Calculations on an isolated pair of neutral He and V atoms (lowest electronic state found, spin-unrestricted) with scalar-relativistic r2SCAN yield a ⟨S²⟩ at 0.6 Å of 3.76, a ⟨S²⟩ at 0.7 Å of 3.77, a ⟨S²⟩ at 0.8 Å of 3.77, a ⟨S²⟩ at 0.9 Å of 3.77, a ⟨S²⟩ at 1 Å of 3.78 and a ⟨S²⟩ at 1.1 Å of 8.75.
With scalar-relativistic r2SCAN, we obtain for an isolated B⁰–Tc⁰ atom pair (lowest-energy spin-unrestricted solution found) a ⟨S²⟩ at 0.125 Å of 0.00, a ⟨S²⟩ at 0.15 Å of 0.00, a ⟨S²⟩ at 0.2 Å of 0.00, a ⟨S²⟩ at 0.25 Å of 0.00, a ⟨S²⟩ at 0.3 Å of 0.00 and a ⟨S²⟩ at 0.35 Å of 0.00.
Calculations on an isolated Rb⁰–Sb⁰ atom pair (lowest-energy spin-unrestricted solution found) with scalar-relativistic r2SCAN yield a ⟨S²⟩ at 1.3 Å of 0.00, a ⟨S²⟩ at 1.4 Å of 0.00, a ⟨S²⟩ at 1.5 Å of 0.00, a ⟨S²⟩ at 1.6 Å of 0.00, a ⟨S²⟩ at 1.8 Å of 0.00 and a ⟨S²⟩ at 2 Å of 0.00.
With scalar-relativistic r2SCAN, we obtain for an isolated Si⁰–Rb⁰ atom pair (lowest-energy spin-unrestricted solution found) a ⟨S²⟩ at 0.2 Å of 0.75, a ⟨S²⟩ at 0.25 Å of 3.76, a ⟨S²⟩ at 0.3 Å of 3.76, a ⟨S²⟩ at 0.35 Å of 3.76, a ⟨S²⟩ at 0.4 Å of 3.76 and a ⟨S²⟩ at 0.45 Å of 3.76.
Calculations on an isolated pair of neutral Se and Xe atoms (lowest electronic state found, spin-unrestricted) with scalar-relativistic r2SCAN yield a ⟨S²⟩ at 0.7 Å of 0.00, a ⟨S²⟩ at 0.8 Å of 0.00, a ⟨S²⟩ at 0.9 Å of 0.00, a ⟨S²⟩ at 1 Å of 0.00, a ⟨S²⟩ at 1.1 Å of 0.00 and a ⟨S²⟩ at 1.2 Å of 0.00.
Calculations on an isolated pair of neutral Te and Ir atoms (lowest electronic state found, spin-unrestricted) with scalar-relativistic r2SCAN yield a ⟨S²⟩ at 0.9 Å of 0.75, a ⟨S²⟩ at 1 Å of 0.75, a ⟨S²⟩ at 1.1 Å of 0.76, a ⟨S²⟩ at 1.2 Å of 0.76, a ⟨S²⟩ at 1.3 Å of 3.76 and a ⟨S²⟩ at 1.4 Å of 0.76.
Calculations on an isolated pair of neutral Ar and Se atoms (lowest electronic state found, spin-unrestricted) with scalar-relativistic r2SCAN yield a ⟨S²⟩ at 0.2 Å of 2.00, a ⟨S²⟩ at 0.25 Å of 2.01, a ⟨S²⟩ at 0.3 Å of 2.01, a ⟨S²⟩ at 0.35 Å of 2.00, a ⟨S²⟩ at 0.4 Å of 2.00 and a ⟨S²⟩ at 0.45 Å of 2.01.
Calculations on an isolated pair of neutral Kr and Tl atoms (lowest electronic state found, spin-unrestricted) with scalar-relativistic r2SCAN yield a ⟨S²⟩ at 1.4 Å of 0.76, a ⟨S²⟩ at 1.5 Å of 0.76, a ⟨S²⟩ at 1.6 Å of 0.76, a ⟨S²⟩ at 1.8 Å of 0.76, a ⟨S²⟩ at 2 Å of 0.76 and a ⟨S²⟩ at 2.2 Å of 0.75.
With scalar-relativistic r2SCAN, we obtain for an isolated F⁰–Cd⁰ atom pair (lowest-energy spin-unrestricted solution found) a ⟨S²⟩ at 1.8 Å of 0.75.
With scalar-relativistic r2SCAN, we obtain for an isolated Al⁰–Cl⁰ atom pair (lowest-energy spin-unrestricted solution found) a ⟨S²⟩ at 0.4 Å of 2.01, a ⟨S²⟩ at 0.45 Å of 2.00, a ⟨S²⟩ at 0.5 Å of 2.00, a ⟨S²⟩ at 0.6 Å of 2.00, a ⟨S²⟩ at 0.7 Å of 0.00 and a ⟨S²⟩ at 0.8 Å of 0.00.
With scalar-relativistic r2SCAN, we obtain for an isolated Cd⁰–Tl⁰ atom pair (lowest-energy spin-unrestricted solution found) a ⟨S²⟩ at 1.5 Å of 3.76, a ⟨S²⟩ at 1.6 Å of 0.75, a ⟨S²⟩ at 1.8 Å of 0.76, a ⟨S²⟩ at 2 Å of 0.76, a ⟨S²⟩ at 2.2 Å of 0.76 and a ⟨S²⟩ at 2.4 Å of 0.76.
Calculations on an isolated S⁰–Br⁰ atom pair (lowest-energy spin-unrestricted solution found) with scalar-relativistic r2SCAN yield a ⟨S²⟩ at 1.1 Å of 0.76, a ⟨S²⟩ at 1.2 Å of 0.76, a ⟨S²⟩ at 1.3 Å of 0.76, a ⟨S²⟩ at 1.4 Å of 0.76, a ⟨S²⟩ at 1.5 Å of 0.76 and a ⟨S²⟩ at 1.6 Å of 0.76.
With scalar-relativistic r2SCAN, we obtain for an isolated Kr⁰–Hf⁰ atom pair (lowest-energy spin-unrestricted solution found) a ⟨S²⟩ at 0.8 Å of 0.00, a ⟨S²⟩ at 0.9 Å of 0.00, a ⟨S²⟩ at 1 Å of 0.00, a ⟨S²⟩ at 1.1 Å of 2.01, a ⟨S²⟩ at 1.2 Å of 1.01 and a ⟨S²⟩ at 1.3 Å of 1.01.
Calculations on an isolated He⁰–Cs⁰ atom pair (lowest-energy spin-unrestricted solution found) with scalar-relativistic r2SCAN yield a ⟨S²⟩ at 0.35 Å of 0.75, a ⟨S²⟩ at 0.4 Å of 0.75, a ⟨S²⟩ at 0.45 Å of 0.75, a ⟨S²⟩ at 0.5 Å of 0.75, a ⟨S²⟩ at 0.6 Å of 0.75 and a ⟨S²⟩ at 0.7 Å of 0.76.
With scalar-relativistic r2SCAN, we obtain for an isolated He⁰–W⁰ atom pair (lowest-energy spin-unrestricted solution found) a ⟨S²⟩ at 0.35 Å of 6.03, a ⟨S²⟩ at 0.4 Å of 6.03, a ⟨S²⟩ at 0.45 Å of 6.03, a ⟨S²⟩ at 0.5 Å of 6.03, a ⟨S²⟩ at 0.6 Å of 2.22 and a ⟨S²⟩ at 0.7 Å of 2.20.
Calculations on an isolated Rb⁰–In⁰ atom pair (lowest-energy spin-unrestricted solution found) with scalar-relativistic r2SCAN yield a ⟨S²⟩ at 0.7 Å of 2.03, a ⟨S²⟩ at 0.8 Å of 2.02, a ⟨S²⟩ at 0.9 Å of 2.02, a ⟨S²⟩ at 1 Å of 2.02, a ⟨S²⟩ at 1.1 Å of 2.02 and a ⟨S²⟩ at 1.2 Å of 2.01.